Calculated properties

Compound, Method, Remark, Density [g/cm³], Young's modulus [GPa], Mean number of nearest neighbours around a cation, avg. bond length [angstrom], Energy of formation [eV/atom]
Zn₀.₃₅Al₀.₂₇Si₀.₂₂In₀.₁₆O₁.₄₃₅ glass, r²SCAN+rVV10, a learned potential made the glass, 4.310, 100, 4.45, 1.901, -2.42